Computed values

## aqueous [MoO2(H2O)4]²⁺ ion, distorted octahedral singlet complex
ωB97M-V/SMD//B3LYP-D4 with no outer waters results
intrinsic atomic orbital partial charge on molybdenum: 1.93 e
IAO charge per coordinated H2O (avg.): 0.24 e
IAO atomic charge averaged over the oxo O atoms: -0.44 e
net atomic charge of the most positive H from IAO population analysis: 0.471 e

## monoanion [MoCl3(OH)2(H2O)]⁻ in water solution, triplet state, octahedral geometry
ωB97M-V/SMD//B3LYP-D4 with no outer waters results
intrinsic atomic orbital partial charge on molybdenum: 1.44 e
average net charge per Cl ligand from IAO population analysis: -0.59 e
average IAO charge per hydroxide ligand: -0.40 e
q_IAO(H2O ligand): 0.14 e
net atomic charge of the most positive H from IAO population analysis: 0.434 e
atomic spin population of molybdenum: 1.88

## neutral complex [MoO(O2)2(H2O)2] in water, distorted pentagonal bipyramidal, singlet, ligand bound by 4 O; ligand, in any protonation state: peroxide
ωB97M-V/SMD//B3LYP-D4 with no outer waters results
intrinsic atomic orbital partial charge on molybdenum: 1.83 e
average IAO charge per O2 ligand: -0.83 e
IAO charge per coordinated H2O (avg.): 0.17 e
intrinsic atomic orbital (IAO) partial charge of the oxo ligand: -0.51 e
net atomic charge of the most positive H from IAO population analysis: 0.458 e

## [MoO2(HPO4)(H2PO4)(OH)(H2O)]²⁻(aq), distorted octahedral, singlet, ligand bound by 2 phosphoryl O, protonated at phosphoryl O ×3; ligand, in any protonation state: phosphate
ωB97M-V/SMD//B3LYP-D4 with no outer waters results
intrinsic atomic orbital partial charge on molybdenum: 1.87 e
partial charge of the coordinated H2PO4 group in the intrinsic atomic orbital basis: -0.81 e
partial charge of the coordinated HPO4 group in the intrinsic atomic orbital basis: -1.46 e
IAO atomic charge averaged over the oxo O atoms: -0.60 e
intrinsic atomic orbital (IAO) charge of the hydroxo ligand: -0.40 e
q_IAO(H2O ligand): 0.01 e

## monoanion [MoO3(C2H4NO2)]⁻ in water solution, distorted trigonal bipyramidal, singlet, ligand bound by 1 O on N and 1 carbonyl O, protonated at amide N; ligand, in any protonation state: acetohydroxamate
ωB97M-V/SMD//B3LYP-D4 with no outer waters results
intrinsic atomic orbital partial charge on molybdenum: 1.82 e
intrinsic atomic orbital charge on the acetohydroxamate ligand: -0.43 e
IAO atomic charge averaged over the oxo O atoms: -0.80 e
net atomic charge of the most positive H from IAO population analysis: 0.364 e

## [MoOF6]²⁻(aq), pentagonal-bipyramidal geometry, singlet state
ωB97M-V/SMD//B3LYP-D4 with no outer waters results
intrinsic atomic orbital partial charge on molybdenum: 2.17 e
average net charge per F ligand from IAO population analysis: -0.61 e
intrinsic atomic orbital (IAO) partial charge of the oxo ligand: -0.53 e

## monoanion [MoOF5]⁻ in water solution, octahedral, S = 0
ωB97M-V/SMD//B3LYP-D4 with no outer waters results
intrinsic atomic orbital partial charge on molybdenum: 2.18 e
average net charge per F ligand from IAO population analysis: -0.54 e
intrinsic atomic orbital (IAO) partial charge of the oxo ligand: -0.47 e

## [MoO3(C2H3NO2)]²⁻(aq), distorted trigonal bipyramidal, singlet, ligand bound by 1 O on N and 1 carbonyl O; ligand, in any protonation state: acetohydroxamate
ωB97M-V/SMD//B3LYP-D4 with no outer waters results
intrinsic atomic orbital partial charge on molybdenum: 1.80 e
intrinsic atomic orbital charge on the acetohydroxamate ligand: -1.25 e
IAO atomic charge averaged over the oxo O atoms: -0.85 e

## aqueous [MoOF4(H2O)]⁻, distorted octahedral, doublet
ωB97M-V/SMD//B3LYP-D4 with no outer waters results
intrinsic atomic orbital partial charge on molybdenum: 1.94 e
average net charge per F ligand from IAO population analysis: -0.62 e
q_IAO(H2O ligand): 0.10 e
intrinsic atomic orbital (IAO) partial charge of the oxo ligand: -0.56 e
net atomic charge of the most positive H from IAO population analysis: 0.428 e
atomic spin population of molybdenum: 0.93

## neutral complex [MoO(H2O2)(O2)2(H2O)] in water, roughly pentagonal bipyramidal, singlet, ligand bound by 4 O and 1 OH, protonated at O and coordinated O; ligand, in any protonation state: peroxide
ωB97M-V/SMD//B3LYP-D4 with no outer waters results
intrinsic atomic orbital partial charge on molybdenum: 1.83 e
partial charge of the coordinated H2O2 group in the intrinsic atomic orbital basis: 0.13 e
average IAO charge per O2 ligand: -0.82 e
q_IAO(H2O ligand): 0.19 e
intrinsic atomic orbital (IAO) partial charge of the oxo ligand: -0.51 e
net atomic charge of the most positive H from IAO population analysis: 0.455 e

## monoanion [MoCl(OH)3(H2O)2]⁻ in water solution, six-coordinate octahedral, total spin 3/2
ωB97M-V/SMD//B3LYP-D4 with no outer waters results
remark: a structure keeps a stray imaginary mode
intrinsic atomic orbital partial charge on molybdenum: 1.34 e
chlorine ligand partial charge from intrinsic atomic orbital analysis: -0.71 e
average IAO charge per hydroxide ligand: -0.64 e
IAO charge per coordinated H2O (avg.): 0.14 e
net atomic charge of the most positive H from IAO population analysis: 0.433 e
atomic spin population of molybdenum: 2.79

## neutral complex [Mo(OH)4(H2O)2] in water, distorted octahedral, triplet
ωB97M-V/SMD//B3LYP-D4 with no outer waters results
intrinsic atomic orbital partial charge on molybdenum: 1.69 e
average IAO charge per hydroxide ligand: -0.50 e
IAO charge per coordinated H2O (avg.): 0.15 e
net atomic charge of the most positive H from IAO population analysis: 0.439 e
atomic spin population of molybdenum: 1.86

## aqueous [MoO(OH)4]⁻, distorted square pyramidal, doublet
ωB97M-V/SMD//B3LYP-D4 with no outer waters results
intrinsic atomic orbital partial charge on molybdenum: 1.82 e
average IAO charge per hydroxide ligand: -0.53 e
intrinsic atomic orbital (IAO) partial charge of the oxo ligand: -0.70 e
net atomic charge of the most positive H from IAO population analysis: 0.385 e
atomic spin population of molybdenum: 0.99

## monoanion [MoO2(H3SiO4)2(OH)]⁻ in water solution, trigonal bipyramidal, singlet, ligand bound by 2 O, protonated at O ×6; ligand, in any protonation state: silicate
ωB97M-V/SMD//B3LYP-D4 with no outer waters results
intrinsic atomic orbital partial charge on molybdenum: 1.95 e
average IAO charge per H3SiO4 ligand: -0.58 e
intrinsic atomic orbital (IAO) charge of the hydroxo ligand: -0.45 e
IAO atomic charge averaged over the oxo O atoms: -0.66 e
net atomic charge of the most positive H from IAO population analysis: 0.429 e

## [MoO3(C6H5O)(OH)]²⁻(aq), trigonal bipyramidal, singlet, ligand bound by 1 phenolic O; ligand, in any protonation state: phenolate
ωB97M-V/SMD//B3LYP-D4 with no outer waters results
intrinsic atomic orbital partial charge on molybdenum: 1.85 e
intrinsic atomic orbital charge on the phenolate ligand: -0.70 e
IAO atomic charge averaged over the oxo O atoms: -0.86 e
intrinsic atomic orbital (IAO) charge of the hydroxo ligand: -0.58 e
net atomic charge of the most positive H from IAO population analysis: 0.378 e

## aqueous [MoO3F(H2O)]⁻, distorted trigonal bipyramidal, singlet
ωB97M-V/SMD//B3LYP-D4 with no outer waters results
intrinsic atomic orbital partial charge on molybdenum: 1.89 e
fluorine ligand partial charge from intrinsic atomic orbital analysis: -0.60 e
IAO atomic charge averaged over the oxo O atoms: -0.79 e
q_IAO(H2O ligand): 0.07 e
net atomic charge of the most positive H from IAO population analysis: 0.420 e